Formula	Symmetry	Method	Remark	ΔEf [eV per atom]	observed
trigonal Be4CdSe5	P3m1, #156	hybrid DFT (HSE06)	-	-0.81	-
tetragonal Mg3WCu12	P4/mmm, #123	DFT (r2SCAN)	-	0.13	-
hexagonal PbZnOTe	P6_3mc, #186	TM	doubtful: the cell isn't fully relaxed	-0.76	-
cubic HgIn2O4	Fd-3m, #227	MACE-MPA-0 (machine-learned potential)	-	-1.36	-
Ru6Al5Pb	Cmmm	PET-MAD-S 1.6 (machine-learned potential)	-	-0.46	-
tetragonal Ti3Ga2	P4/mbm, #127	DFT-PBEsol	-	-0.42	-
monoclinic C14H4Te12	P2_1, #4	rVV10	-	0.62	-
HfTiV2Ge2	Cmcm	DFT-PBEsol	-	-0.63	-
monoclinic RuPd2NiSi4	Pm, #6	DFT (r2SCAN)	-	-0.54	-
HfOs4Zn2Ge	P4/mmm	DFT-PBEsol	-	0.04	-
monoclinic Ca5N2SeS	Cm, #8	DFT-PBEsol	-	-1.38	-
trigonal In2PAs	P3m1, #156	SCAN+rVV10	doubtful: it includes the strain energy of another functional's geometry	-0.01	-
orthorhombic CIN	Pmmn, #59	r2SCAN+D3(BJ)	-	0.43	CIN (R3m): formation enthalpy 39.71 kcal/mol (298 K)
tetragonal Al2GaP2As	I4mm, #107	WC	doubtful: it includes the strain energy of another functional's geometry	-0.23	-
rhombohedral Mg5Be2Se3Te4	R3m, #160	DFT-PBEsol	-	-0.81	-
tetragonal TaNi2Al5	I4/mmm, #139	DFT-PBEsol	-	-0.47	-
hexagonal CdAu2Ga	P6_3/mmc, #194	SevenNet-l3i5 (machine-learned potential)	-	-0.19	-
hexagonal SiN2O7	P6_3/m, #176	MACE-MPA-0 (machine-learned potential)	-	-0.42	-
rhombohedral SnHg2ZnTe4	R3m, #160	WC	doubtful: it includes the strain energy of another functional's geometry	-0.12	-
RbPtF6	R-3m	DFT (LDA)	doubtful: it includes the strain energy of another functional's geometry	-1.95	-
cubic antiperovskite Ca3GeO	-	MACE-MPA-0 (machine-learned potential)	-	-1.63	-
triclinic Ag4Zn2SnSiO8	P1, #1	DFT (r2SCAN)	-	-1.33	-
tetragonal TaPd2Ni	I4/mmm, #139	SCAN+rVV10	-	-0.42	-
orthorhombic Fe3Pd3Pt2	Pmmm, #47	SevenNet-0 (machine-learned potential)	-	-0.12	-